DFT results

HSEsol run on B2NAs (#115), -1.5% strain applied along the [001] axis finished: calculated E_g = 0.62 eV
PBEsol run on ordered SnS0.5Se0.5 (#25) finished: minimum optical phonon frequency ω_min at the Γ point (imaginary modes negative) = -53.84 cm⁻¹
PBE run on CuAlMo2O8 (P2) finished: average volume per atom = 10.6 Å^3/atom
LDA run on Pb2SSe (C2/m) finished: average volume per atom = 26.3 Å^3/atom